Simulation summary

K$_3$NaSi$_4$ [P2$_1$/c]
functional: r2SCAN
electron occupation of the 3p subshell per potassium atom: 6.0
occupied K 3p band center relative to the valence band maximum: -14.63 eV
electron occupation of the 3p subshell per silicon atom: 3.1
occupied Si 3p band center relative to the valence band maximum: -1.69 eV

V$_2$WMo [P4/mmm]
functional: r2SCAN
electron occupation of the 3d subshell per vanadium atom: 3.9
DOS-weighted average of E − E$_F$ over occupied V 3d states: -1.58 eV
electron occupation of the 5d subshell per tungsten atom: 5.1
DOS-weighted average of E − E$_F$ over occupied W 5d states: -2.15 eV
electron occupation of the 4d subshell per molybdenum atom: 5.4
DOS-weighted average of E − E$_F$ over occupied Mo 4d states: -2.12 eV

Ta$_3$PtN [Cmcm]
functional: r2SCAN
electron occupation of the 5d subshell per tantalum atom: 3.8
DOS-weighted average of E − E$_F$ over occupied Ta 5d states: -3.12 eV
electron occupation of the 5d subshell per platinum atom: 8.8
DOS-weighted average of E − E$_F$ over occupied Pt 5d states: -4.46 eV
electron occupation of the 2p subshell per nitrogen atom: 4.1
DOS-weighted average of E − E$_F$ over occupied N 2p states: -6.82 eV

Y$_6$AgGe$_2$S$_{14}$ [P1]
functional: r2SCAN
electron occupation of the 4d subshell per silver atom: 9.6
occupied Ag 4d band center relative to the valence band maximum: -4.15 eV
electron occupation of the 4d subshell per yttrium atom: 1.7
electron occupation of the 4s subshell per germanium atom: 1.2
occupied Ge 4s band center relative to the valence band maximum: -10.35 eV
electron occupation of the 4p subshell per germanium atom: 2.2

Y3CrGa3Ge2 [P-62m]
functional: r2SCAN
electron occupation of the 4d subshell per yttrium atom: 2.1
DOS-weighted average of E − E$_F$ over occupied Y 4d states: -2.64 eV
electron occupation of the 3d subshell per chromium atom: 5.0
DOS-weighted average of E − E$_F$ over occupied Cr 3d states: -2.10 eV
electron occupation of the 4s subshell per gallium atom: 1.1
DOS-weighted average of E − E$_F$ over occupied Ga 4s states: -6.68 eV

Gd$_2$Ni$_2$Cu [Immm]
functional: r2SCAN
electron occupation of the 3d subshell per copper atom: 9.7
DOS-weighted average of E − E$_F$ over occupied Cu 3d states: -3.15 eV

C$_5$H$_2$Cl$_2$N$_4$ [P2$_1$2$_1$2$_1$]
functional: r2SCAN+rVV10
electron occupation of the 2p subshell per carbon atom: 2.3
occupied C 2p band center relative to the valence band maximum: -5.55 eV
electron occupation of the 1s subshell per hydrogen atom: 0.6
occupied H 1s band center relative to the valence band maximum: -7.20 eV
electron occupation of the 2p subshell per nitrogen atom: 3.7
occupied N 2p band center relative to the valence band maximum: -4.19 eV

K$_4$NaCuO$_2$Se [P4/mmm]
functional: r2SCAN+rVV10
electron occupation of the 4p subshell per selenium atom: 5.3
occupied Se 4p band center relative to the valence band maximum: -1.33 eV

AuCu3-type UGe3 [Pm-3m]
functional: r2SCAN
electron occupation of the 6d subshell per uranium atom: 3.0
DOS-weighted average of E − E$_F$ over occupied U 6d states: -4.38 eV
electron occupation of the 5f subshell per uranium atom: 3.1
DOS-weighted average of E − E$_F$ over occupied U 5f states: -1.06 eV
electron occupation of the 4s subshell per germanium atom: 1.3
DOS-weighted average of E − E$_F$ over occupied Ge 4s states: -8.32 eV

MnFe(PO$_4$)$_2$ [P2$_1$/m]
functional: r2SCAN+U
electron occupation of the 3d subshell per manganese atom: 4.9
occupied Mn 3d band center relative to the valence band maximum: -3.46 eV
electron occupation of the 3d subshell per iron atom: 5.6
occupied Fe 3d band center relative to the valence band maximum: -6.06 eV
electron occupation of the 3p subshell per phosphorus atom: 1.0
occupied P 3p band center relative to the valence band maximum: -5.56 eV

Pd2PtSb [F-43m]
functional: r2SCAN
electron occupation of the 5p subshell per antimony atom: 3.2
DOS-weighted average of E − E$_F$ over occupied Sb 5p states: -4.88 eV

NbPt$_{12}$Al$_3$ [P4/mmm]
functional: r2SCAN
electron occupation of the 4d subshell per niobium atom: 4.0
DOS-weighted average of E − E$_F$ over occupied Nb 4d states: -4.06 eV
electron occupation of the 5d subshell per platinum atom: 8.9
DOS-weighted average of E − E$_F$ over occupied Pt 5d states: -3.76 eV
electron occupation of the 3p subshell per aluminum atom: 2.1
DOS-weighted average of E − E$_F$ over occupied Al 3p states: -5.06 eV